Calculated properties

Q: What does r2SCAN+U shifted to the HSE06 gap give for trigonal K3Ca2VF9 (P-3m1, #164)?
A: The refractive index at long wavelengths is 1.44, the electronic permittivity is 2.08, the refractive index at 589 nm is 1.45, the birefringence at long wavelengths is 0.001, the birefringence at 589 nm is 0.001 and the Abbe number is 80.